Computed values

Formula	Case	Method	Remark	Contact hyperfine parameter for O-17 [MHz]	Smallest-magnitude ¹⁷O A-tensor principal component [MHz]	Intermediate-magnitude principal value of the ¹⁷O hyperfine tensor [MHz]	Principal value of A(¹⁷O) with the largest magnitude [MHz]
a-InGaZnO<sub>4</sub> (cooling rate 3 K/ps)	O atom (neighbours Zn at 2.05 Å (which has 5 O), In at 2.10 Å (5 O), Zn at 2.14 Å (6 O), In at 2.45 Å (5 O); 2.91 Å from the defect) at an O vacancy (charge +1; the missing O was bonded to 3 In; nearest metals In at 1.8 Å, In at 2.3 Å, In at 2.4 Å, Ga at 2.9 Å and Ga at 3.5 Å)	LAK on r²SCAN geometries	not checked against measurements; a learned potential made the glass; it may ionize in a larger cell; this form is never the stable one in HSE06	-93.0	-79.0	-80.0	-120